First-principles data

ordered MgTe0.75S0.25 (space group P-43m) / HSE06 with spin-orbit coupling where it matters, averaged at 300 K, over all directions / mean hole mass in HSE06: 1.03 mₑ
LaAg3Au (space group P21/m) / r2SCAN / bulk modulus: 84 GPa
monoclinic Gd2O12W3 / r2SCAN (remark: the magnetic order is undecided) / largest atomic moment: 6.88 μB / magnetisation: 0.69 T / lead of parallel spins over the best other order: 0.0 meV per magnetic atom
Be2CaN2 (space group I4/mcm) / DD-RSH-CAM / theoretical excess of the least direct gap over the band gap by DD-RSH-CAM: 0.18 eV
In3Al8SbP12 (space group P1) / HSE06 with spin-orbit coupling / narrowing of HSE06's band gap by spin-orbit coupling: 0.00 eV
Zn2SnSiN4 (space group Pc), (210) surface / r2SCAN (remark: may be polar) / surface energy: 1.9 J/m2
Ta3NbCo2 (space group Fmm2) / r2SCAN / volume: 15 Å³/atom
Fe13Ge2 (012) surface (space group P-1) / r2SCAN / work function: 4.3 eV